Calculated properties

crystal	functional	remark	titanium-fluorine distance in the activated complex (bond being broken) [Å]	net Bader charge on the adsorbate in the activated complex [e]	change in forward activation energy on including zero-point energy [eV]
the reaction TiF4* → TiF3* + F* on Si/Ti-terminated Ti5Si3(0001)	rev-vdW-DF2	the saddle has no imaginary mode on a rigid slab; the program warned about an electronic state	2.48	-1.05	0.00